Computed values

| Compound | Space group | Case | Theory | Remark | Net magnetic moment [μB per atom] | measured |
|---|---|---|---|---|---|---|
| fcc nickel | - | biaxial ε_∥ = +2.4%, (111) plane | AM05 | - | 0.63 | unstrained Ni (Fm-3m): saturation moment per atom 0.6 μB (bulk value) |
| copper chromium disulfide | R3m | biaxial ε_∥ = +1%, (0001) plane | r2SCAN | - | 0.75 | - |
| NaCrN2 | I-42d | biaxial ε_∥ = -1.6%, (001) plane | AM05 | - | 0.16 | - |
| Eu2GaAl3 | R-3m | ε_biax = -2.25% in the (0001) plane, all other strains zero | PBE | - | 2.32 | - |
| Gd4Pd3Bi8 | P-4m2 | - | PBE+U | - | 0.00 | - |
| TiVO4 | I-4m2 | +2% biaxial strain in the (110) plane, other dimensions held | PBEsol | - | 0.16 | - |
| MnCo6Pt | P4/mmm | -2% uniaxial strain along [110] | PBEsol | doubtful | 0.65 | - |
| cobalt zirconium hexafluoride | Fm-3m | constrained to the CrZrF6 lattice | r2SCAN | - | 0.38 | - |